First-principles data

Be2CuAlTe4 (space group I-42m) (at 3 GPa) was studied in DFT (PBEsol), where its cell volume per atom equals 23.3 Å^3/atom.
Ca<sub>3</sub>PbS<sub>6</sub>Sn<sub>2</sub> (space group #12) was studied in HSE06 hybrid DFT, where its cell volume per atom equals 24.3 Å^3/atom.